Within DFT-PBEsol, IrCo₄Al₅ (Cmmm) is found to have a near-Fermi-level density of states (DOS, window half-width ≈ 0.2 eV) of 0.452 states/eV per atom, a GH of 120.6 GPa, a modulus of elasticity (Hill average) of 302.1 GPa, a Poisson's ratio (Voigt–Reuss–Hill average) of 0.253, a longitudinal sound speed in the polycrystalline material of 6.768 km/s and a polycrystalline shear wave velocity of 3.894 km/s.

InAl₂As₃(110) surface (Cmc2₁) (12.3 Å film) was studied in SCAN+rVV10, where its E_vac − E_CBM equals 3.79 eV.

Cu₅Al₄(110) surface (I4/mmm) (5.6 Å film) was studied in DFT-PBEsol (remark: doubtful), where its near-Fermi-level density of states (DOS, window half-width ≈ 0.2 eV) equals 0.368 states/eV per atom.

Within DFT (r2SCAN), an As-for-Sn substitution in GeSi₂C₂Sn (P6₃mc) (1 in 8) is found to have a ΔE_sub of 1.49 eV.

Sc₃Pd₂(110) surface (P4/mmm) (6.9 Å film) was studied in hybrid DFT (HSE06), where its near-Fermi-level density of states (DOS, window half-width ≈ 0.2 eV) equals 0.706 states/eV per atom.

Within AM05, a neutral Mg vacancy (9-fold site) in SrMg5Zn2 (Immm) (24-atom cell, from the pure elements) (remark: doubtful: it includes the strain energy of another functional's geometry) is found to have an E_form of 1.20 eV.

Si substituting for C in Y2CSe (P63/mmc) (1 in 8) was studied in PET-MAD-S 1.6+D3(BJ) (machine-learned potential), where its ΔE_sub equals 0.80 eV.

The (110) surface of NiAu4Zn3 (P4/mmm) (8.8 Å film) was studied in DFT (r2SCAN) (remark: doubtful), where its near-Fermi-level density of states (DOS, window half-width ≈ 0.2 eV) equals 0.370 states/eV per atom.

Neutral Mg on the Co site (site 4 of 4) in Mg₃HfCo₈ (P3m1) (36-atom cell, from the pure elements) was studied in DFT (r2SCAN) (remark: doubtful: it includes the strain energy of another functional's geometry), where its E_form equals 1.52 eV.

Within MACE-MPA-0 (machine-learned potential), CoNi₂Si₆ (C2/m) is found to have an E_f of -0.42 eV atom⁻¹.

Within DFT (r2SCAN), V₅Pd (C2/m) is found to have a near-Fermi-level density of states (DOS, window half-width ≈ 0.4 eV) of 0.978 states/eV per atom.

The neutral Nb vacancy in LuSi₂NbO₈ (I-4) (48-atom cell, from the pure elements) was studied in DFT-PBEsol, where its E_form equals 16.72 eV.

Within r²SCAN+SOC, the (10-10) surface of Ba2Pt3Zn6 (P-62m) (13.5 Å film) is found to have a work function of 2.77 eV.

A neutral B-on-P antisite in Ga3BN3P (P3m1) (32-atom cell) was studied in r²SCAN+D4 (remark: doubtful: the moment doesn't fit the electron count, so bands are partly filled on this k-mesh), where its total magnetic moment per cell equals 0.625 μB and its largest single-site spin moment (m_max) equals 0.135 μB.

A F-for-O substitution in aluminum monoxycarbide (Al₂CO) (I-42d) (1 in 8) was studied in DFT-PBEsol, where its ΔE_sub equals 2.39 eV.

Within MACE-MPA-0 (machine-learned potential), Y₂ScGa₆(10-10) surface (P6/mmm) (6.3 Å film) is found to have an E_surf of 1.14 J/m².